Q: What does r2SCAN give for orthorhombic MgTi₂O₅ (magnesium dititanate) (Cmcm)?
A: The mean Mg on-site force constant is 151 N/m, the mean Ti on-site force constant is 513 N/m and the mean O on-site force constant is 242 N/m.

Task: estimate the r2SCAN+rVV10 result for orthorhombic Ba₂OS (Pmn2₁).
Answer: mean Ba on-site force constant 85 N/m, mean O on-site force constant 56 N/m and mean S on-site force constant 73 N/m

Q: What does r2SCAN+U give for CrSb3(PO4)6 (R3)?
A: The mean Cr on-site force constant is 390 N/m, the mean Sb on-site force constant is 644 N/m, the mean P on-site force constant is 1015 N/m and the mean O on-site force constant is 375 N/m.

Q: What does r2SCAN+rVV10 give for gamma-SeO2 (Pmc21)?
A: The mean Se on-site force constant is 476 N/m and the mean O on-site force constant is 242 N/m.